DFT results

At the DFT-PBE level, Y$_{2}$GeSiO$_{7}$ (Cm) ([001] axis strained uniaxially by -0.5%) shows a calculated smallest direct gap of 4.402 eV.
According to GW (G0W0 from PBE), Rb2VNbO6 (Fm-3m) (on the lattice of Rb2TaNbO6) has a calculated smallest direct gap of 0.957 eV.